First-principles data

[GGA-PBEsol] trigonal BaIn2Ge2 (P-3m1, #164): formation energy = -0.36 eV per atom
[r²SCAN] orthorhombic TaNiAl (Amm2, #38): formation energy = -0.46 eV per atom
[r2SCAN+rVV10] tetragonal LaNi2GeSb (P4/nmm, #129): formation energy = -0.67 eV per atom
[r2SCANh] orthorhombic CaCd3O4 (Cmmm, #65): formation energy = -1.75 eV per atom
[r²SCAN] monoclinic Pa5Zn (C2/m, #12): formation energy = -0.01 eV per atom
[r²SCAN] rhombohedral ordered Sr0.25Ca0.75O (R-3m, #166): formation energy = -3.14 eV per atom
[r2SCAN+rVV10] orthorhombic Cu2SnTeSe2 (Cmc2_1, #36): formation energy = -0.25 eV per atom
[r²SCAN] rhombohedral Ba3Cr2O8 (R-3m, #166): formation energy = -2.73 eV per atom
[r²SCAN] rhombohedral Li3Al2 (R-3m, #166): formation energy = -0.19 eV per atom
[HSE] monoclinic MgZn2Te3 (Cc, #9): formation energy = -0.75 eV per atom
[vdW-DF-cx] tetragonal Zr3Te2 (I4/mmm, #139): formation energy = -0.76 eV per atom
[r²SCAN] SrH2Cl4 (Fdd2): formation energy = -1.51 eV per atom
[r²SCAN] tetragonal Hf2Pt3Zn (P4mm, #99): formation energy = -1.05 eV per atom
[HSE] monoclinic Y2MoO6: formation energy = -3.02 eV per atom
[r2SCAN+D4] ε-Ag2V4O11: formation energy = -2.15 eV per atom
[r²SCAN] Cs3AuGe4 (Pmmn): formation energy = -0.34 eV per atom
[r²SCAN] CdHfO3 (Pnma): formation energy = -2.77 eV per atom
[r2SCAN+rVV10] triclinic BaSrCeBiO6 (P-1, #2): formation energy = -2.75 eV per atom
[r2SCAN+rVV10] K4ZnBi2 (R-3m): formation energy = -0.46 eV per atom
[r²SCAN] tetragonal ordered Mg0.75Zn0.25Se (I-42m, #121): formation energy = -1.30 eV per atom
[r2SCAN+rVV10] LiLuTeS (P3m1): formation energy = -1.73 eV per atom
[r2SCAN+rVV10] tetragonal La4Bi2Te (I-42d, #122): formation energy = -1.26 eV per atom
[r²SCAN] rhombohedral HoMg2Co9 (R-3m, #166): formation energy = -0.05 eV per atom
[r²SCAN] Rb2Ca2Be3F12 (P213): formation energy = -3.67 eV per atom